Calculated properties

Calculations on C incorporated on the N sublattice in germanium nitride (I-43d, cubic) (1 out of 16) with PBE yield a M_tot per cell of 1 Bohr magnetons and a highest spin magnetic moment among all atomic sites of 0.365 Bohr magnetons.
Calculations on an isolated sheet of β-gallium(II) sulfide (number of layers: 1) with r²SCAN+D3(BJ) yield a me* of 0.51 mₑ.